Calculated properties

| crystal | symmetry | system | method | remark | result |
|---|---|---|---|---|---|
| Pd<sub>5</sub>S<sub>2</sub> | P-1 | neutral vacancy on the sulfur sublattice, in the sulfur-rich limit, using a cell of 28 atoms | MACE-MPA-0 (machine-learned potential) | - | ΔE<sub>f</sub> 1.4 eV |
| Si5C3 | P3m1 | (11-20) surface, 4.8 Å film | HSE | doubtful: it includes the strain energy of another functional's geometry | surface energy 1.6 J/m² |
| MgLaNi<sub>2</sub>Ga<sub>2</sub> | P-3m1 | (11-20) surface plane, thickness t = 6.3 Å | GGA-PBEsol | - | computed band gap E<sub>g</sub> 0.0 eV |
| Ca<sub>2</sub>Zr<sub>3</sub>O<sub>8</sub> | C2/m | (100) surface plane, thickness t = 15.7 Å | rigid-ion Morse (force field) | - | surface energy 0.7 J/m² |